- N on O's site with added H near the interface of amorphous SiO2 on amorphous InGaZnO4, 1.3 Å into the amorphous SiO2 from interface 1: HSE06 (remark: one site in one model; shallow levels aren't counted; the passivant doesn't stay bonded at the defect) stable charge with the Fermi level at the VBM of amorphous InGaZnO4 1 e, stable charge with the Fermi level at the CBM of amorphous InGaZnO4 0.00 e
- a Ga vacancy with added H near the interface of amorphous HfO2 on amorphous InGaZnO4, 1.0 Å into the amorphous InGaZnO4 from interface 1: HISS (remark: one site in one model; shallow levels aren't counted; the defect moves or rebonds away from this site; includes a wider rearrangement of the stack; a broken-symmetry spin state; its depth differs with its charge) stable charge with the Fermi level at the VBM of amorphous InGaZnO4 4 e, stable charge with the Fermi level at the CBM of amorphous InGaZnO4 -2 e